DFT results

At the r²SCAN level, SnGeSe4 in P4122 shows a D_calc of 5.57 g/cm3, a decomposition energy ΔEd (compound minus competing phases) of 102 meV per atom and a cohesive energy of the solid of 3.15 eV atom⁻¹.
At the r²SCAN level, ScIrSeS2 in Pnma, no. 62 shows a D_calc of 7.12 g/cm3, a decomposition energy ΔEd (compound minus competing phases) of 145 meV per atom and a cohesive energy of the solid of 5.08 eV atom⁻¹.
At the r²SCAN+rVV10 level, InSiAs in Imm2 shows a D_calc of 4.80 g/cm3, a decomposition energy ΔEd (compound minus competing phases) of 93 meV per atom and a cohesive energy of the solid of 3.66 eV atom⁻¹.
According to r²SCAN, HgF2 (mercury difluoride) in P42/mnm, no. 136 has a D_calc of 7.91 g/cm3 and a cohesive energy of the solid of 2.30 eV atom⁻¹. Experiment gives HgF2 (Fm-3m) a cohesive energy of 2.25 eV per atom (heats of formation).
According to r²SCAN, CoFe2Te3 in Imm2 has a D_calc of 5.56 g/cm3, a decomposition energy ΔEd (compound minus competing phases) of 192 meV per atom and a cohesive energy of the solid of 3.44 eV atom⁻¹.
According to r²SCAN+U, FeO2 (iron dioxide) in P42/mnm, no. 136 has a D_calc of 4.81 g/cm3 and a decomposition energy ΔEd (compound minus competing phases) of 144 meV per atom.
At the r²SCAN+rVV10 level, La2MgNS2 in P-3m1, no. 164 shows a D_calc of 5.18 g/cm3, a decomposition energy ΔEd (compound minus competing phases) of 103 meV per atom, a cohesive energy of the solid of 5.44 eV atom⁻¹ and a DOS at the Fermi level of 0.26 per eV per atom.
At the r²SCAN level, Sc2CoIn in P4/mmm, no. 123 shows a D_calc of 5.73 g/cm3, a decomposition energy ΔEd (compound minus competing phases) of -9 meV per atom, a cohesive energy of the solid of 4.26 eV atom⁻¹ and a DOS at the Fermi level of 0.44 per eV per atom.
According to r²SCAN, Li6SnGe in P4/mmm has a D_calc of 2.96 g/cm3, a decomposition energy ΔEd (compound minus competing phases) of 27 meV per atom, a cohesive energy of the solid of 2.45 eV atom⁻¹ and a DOS at the Fermi level of 0.32 per eV per atom.
According to r²SCAN+rVV10, MgP4Te in Pmn21, no. 31 has a D_calc of 3.37 g/cm3, a decomposition energy ΔEd (compound minus competing phases) of 62 meV per atom and a cohesive energy of the solid of 3.37 eV atom⁻¹.
According to r²SCAN+rVV10, Tl2PtI6 in P21/c, no. 14 has a D_calc of 7.00 g/cm3, a decomposition energy ΔEd (compound minus competing phases) of -40 meV per atom and a cohesive energy of the solid of 2.63 eV atom⁻¹.
According to r²SCAN, K2TaAsO6 in Fm-3m has a D_calc of 6.29 g/cm3, a decomposition energy ΔEd (compound minus competing phases) of 127 meV per atom and a cohesive energy of the solid of 5.13 eV atom⁻¹.
At the r²SCAN level, β-carborundum shows a D_calc of 3.22 g/cm3, a decomposition energy ΔEd (compound minus competing phases) of -294 meV per atom and a cohesive energy of the solid of 6.44 eV atom⁻¹. As measured, it has a density of 3.15 g/cm³ (beta, single crystal, whisker, from specific gravity) and a cohesive energy of 6.15 eV per atom (zincblende).
According to r²SCAN, CoRu3Ga4 in Im-3m has a D_calc of 10.09 g/cm3, a decomposition energy ΔEd (compound minus competing phases) of 30 meV per atom, a cohesive energy of the solid of 4.67 eV atom⁻¹ and a DOS at the Fermi level of 0.57 per eV per atom.
At the r²SCAN level, YRhAl5 in P4/mmm, no. 123 shows a D_calc of 4.32 g/cm3, a decomposition energy ΔEd (compound minus competing phases) of 28 meV per atom, a cohesive energy of the solid of 4.60 eV atom⁻¹ and a DOS at the Fermi level of 0.26 per eV per atom.
According to r²SCAN+D4, CdI2-type iridium ditelluride has a D_calc of 10.14 g/cm3, a decomposition energy ΔEd (compound minus competing phases) of 38 meV per atom and a DOS at the Fermi level of 0.57 per eV per atom. In experiments on it, the density is 10.3 g/cm³ (X-ray density).
At the r²SCAN level, MgMnV(BO3)2 in Pnn2, no. 34 shows a D_calc of 3.83 g/cm3, a decomposition energy ΔEd (compound minus competing phases) of 55 meV per atom and a cohesive energy of the solid of 6.05 eV atom⁻¹.
At the r²SCAN level, Sc6Os6Ge4BAs in P-62m, no. 189 shows a D_calc of 10.62 g/cm3, a cohesive energy of the solid of 6.14 eV atom⁻¹ and a DOS at the Fermi level of 0.248 per eV per atom.
According to optB86b-vdW, Ti2CH2 in P3m1, no. 156 has a D_calc of 4.49 g/cm3, a decomposition energy ΔEd (compound minus competing phases) of 146 meV per atom and a DOS at the Fermi level of 0.20 per eV per atom.
At the r²SCAN level, BaSrScTaO6 in F-43m, no. 216 shows a D_calc of 6.67 g/cm3 and a cohesive energy of the solid of 6.77 eV atom⁻¹.
According to r²SCAN+U, TlBaCuO2 in Pnma, no. 62 has a D_calc of 7.03 g/cm3 and a decomposition energy ΔEd (compound minus competing phases) of 43 meV per atom.
At the r²SCAN+U level, Y2Ni2O7 in Fd-3m shows a D_calc of 5.73 g/cm3 and a decomposition energy ΔEd (compound minus competing phases) of 66 meV per atom.
At the r²SCAN level, SrB6 (strontium boride) in Pm-3m, no. 221 shows a D_calc of 3.44 g/cm3, a decomposition energy ΔEd (compound minus competing phases) of -254 meV per atom, a cohesive energy of the solid of 6.09 eV atom⁻¹ and a DOS at the Fermi level of 0.01 per eV per atom. When it is measured, the density is 3.39 g/cm³ (288 K).
At the HSE level, WRu2Zn in Fm-3m shows a D_calc of 13.46 g/cm3 and a decomposition energy ΔEd (compound minus competing phases) of -143 meV per atom.